First-principles data

r2SCAN meta-GGA run on Ba2Mn2S5 [C2/m] finished: mean electron effective mass = 2.10 m_e